{"formula": "(101) surface of α-cristobalite SiO2 with 4.9 F/nm²", "case": "etch step F2(g) → 2 F (near the surface, with no covalent bond to it), with none of the surface's bonds parted, where F isn't free, but shares its unpaired electron with O, 2.0 Å away (the first reaction of F2 near the Si-O back bond of (*O)SiF3; once the site has reacted with 2 HF), A = 1.63 nm² per surface cell", "xc": "rev-vdW-DF2//r²SCAN+rVV10", "remark": "not checked against measurements; its electronic state is in doubt", "reaction energy referenced to the separated reactants [eV]": 0.87}
{"formula": "the reaction Ta(NH3)Br4* → Ta(NH3)Br3* + Br* on N-terminated ε-TaN(10-11)", "xc": "rev-vdW-DF2", "remark": "this method puts whole depositions too far uphill", "surface reaction energy ΔE, each adsorbate in its own cell [eV]": -1.27}
{"formula": "elementary step *SiHN(CH3)2 → *SiN(CH3)2 + *H on the Si/Ti-terminated (131) facet of TiSi2 (C54 structure, a < b < c)", "xc": "optB88-vdW//rev-vdW-DF2", "remark": "not checked against measurements", "surface reaction energy ΔE, each adsorbate in its own cell [eV]": -0.04}
{"formula": "H-transfer step from adsorbed CH2CCHCH to the Rh(111) surface, CH2CCHCH* → CH2CCHC* + H*", "xc": "optB88-vdW//rev-vdW-DF2", "remark": "not checked against measurements", "surface reaction energy ΔE, each adsorbate in its own cell [eV]": 0.04}
{"formula": "H-transfer step from adsorbed CH3CHO to the Ir(211) surface, CH3CHO* → CH3CO* + H*", "xc": "optB88-vdW//rev-vdW-DF2", "remark": "not checked against measurements", "surface reaction energy ΔE, each adsorbate in its own cell [eV]": -0.77}
{"formula": "elementary step SiHN(C(CH3)(NCH3))(CH3)* → SiN(C(CH3)(NCH3))(CH3)* + H* on the (111) surface of copper", "xc": "r²SCAN+rVV10//rev-vdW-DF2", "remark": "not checked against measurements", "surface reaction energy ΔE, each adsorbate in its own cell [eV]": -0.07}
{"formula": "bare Mo(110)", "case": "reaction [O]* + Mo(CO)6 → [O]Mo(CO)5* + CO at a full inhibitor layer of butanoic acid (bound by nPrCOOH → C4H7O* + O* + ½ H2; 3.9 per nm²), 1.54 nm² cell", "xc": "optB88-vdW//r²SCAN+rVV10", "remark": "not checked against measurements; the separated products may be too high", "E(separated products) − E(separated reactants) [eV]": 0.84}
{"formula": "the reaction Ru(CO)4* → Ru(CO)3* + CO* on Ru(0001)", "xc": "optB88-vdW//rev-vdW-DF2", "remark": "this method puts whole depositions too far uphill", "surface reaction energy ΔE, each adsorbate in its own cell [eV]": -0.59}
{"formula": "phosphosilicate glass with one P to eight Si (modelled as Si32P4O74)", "case": "reaction P-O + HF → P-F + H-O of one molecule with one P-O bond, mean over 3 typical bonds", "xc": "PBE0-D3(BJ) on r²SCAN+rVV10 geometries", "remark": "the same calculation in r2SCAN+rVV10 missed its lab check on reaction energies; the glass is a bond-switching model", "ΔEr with respect to the isolated gas molecule and the empty glass host (exothermic if < 0) [eV]": 0.00}
{"formula": "adsorbate-free Si(001)-2×1 with SB steps in the rebonded configuration", "case": "reaction PH3(g) → PH2* + H* (dissociative adsorption) at two neighbouring rebonded atoms at a step's foot (bare Si and bare Si), lateral cell area of 4.73 nm²", "xc": "HSE06-D3(BJ)//r²SCAN+rVV10", "remark": "not checked against measurements; a structure isn't fully relaxed; other bonds change too; the steps were kept buckled, though a level form with spins is lower in some methods", "energy of reaction, from isolated reactants to product [eV]": -2.64}
{"formula": "surface reaction NH3_ads + F_ads → NH2_ads + HF_ads on Si-terminated tetragonal MoSi2(112)", "xc": "r²SCAN+rVV10//rev-vdW-DF2", "remark": "not checked against measurements", "surface reaction energy ΔE, each adsorbate in its own cell [eV]": 1.55}
{"formula": "Al(acac)(CH3)* → Al(CH3)* + acac* on the Al/Sc-terminated Al3Sc(111) surface", "case": "acac: acetylacetonate", "xc": "RPBE//rev-vdW-DF2", "remark": "this method puts whole depositions too far uphill", "surface reaction energy ΔE, each adsorbate in its own cell [eV]": -0.18}